ωB97M-V/C-PCM//B3LYP-D4 gives the aqueous cleavage of the Si-N bond of Si(OSi(OH)3)(OH)2-NHSiH3 (a cluster model of nitride with silica on it) by HF with HCl (3 additional explicit water molecules, 1 M preassociated etchant, associative pathway) (remark: this method missed its lab check; ωB97M-V's Si-N barriers are far below those from measured etch rates) an activation free energy at 25 °C (largest rise from the reactants or any earlier minimum) of 22.7 kJ mol⁻¹ and a log₁₀(k_TST/s⁻¹) per bond (25 °C, [preassociated etchant] = 1 M) of 8.8. harmonic transition-state theory on rev-vdW-DF2 gives the elementary step Mo(CH2CHCHCH2)3* → Mo(CH2CHCHCH2)2(CH2CHCCH2)* + H* on NH-covered Mo(110) with 9.1 preadsorbed NH per nm² (slab area 1.75 × 10⁻¹⁴ cm² per cell) (remark: this method missed its lab check on clean surfaces' barriers; an adsorbed state may be short-lived; the layer has a lower arrangement that the search missed; may be too fast, as any rise to the separated fragments isn't counted) a log10(k1/s⁻¹), forward step, T = 200 °C of 8.8, a log10(k1/s⁻¹), forward step, T = 300 °C of 9.6 and a log10(k1/s⁻¹), forward step, T = 400 °C of 10.1. RPBE + transition-state theory with a kT/h prefactor gives a regular Al-Sn bond near the interface of amorphous Al2O3 on SnO(001) (0.7 Å into the SnO from interface 1, total charge 0, reaction: Al-Sn + NH3 → Al-NH2 + H-Sn) (remark: one path at one site in one model; may include a change elsewhere in the stack; not checked against measurements) an order of magnitude, log10(k/s⁻¹), of the forward rate with zero-point vibrational energy correction at 125 °C of -25.9, an order of magnitude, log10(k/s⁻¹), of the forward rate with zero-point vibrational energy correction at 400 °C of -9.8, a log10 k_−1 (k_−1 in s⁻¹, reverse step, ZPE-corrected) at 125 °C of -6.3 and a log10 k_−1 (k_−1 in s⁻¹, reverse step, ZPE-corrected) at 400 °C of 1.8. ωB97M-V//r²SCAN+rVV10 predicts that the etch reaction ZrF4(s) + 3 Htfac(g) → ZrF(tfac)3(g) + 3 HF(g) (tfac = trifluoroacetylacetonate) of ZrF4 (bulk) (space group C2/c) (remark: only r2SCAN+rVV10 has a lab check's verdict) has an overall ΔE per removed atom of 2.06 eV.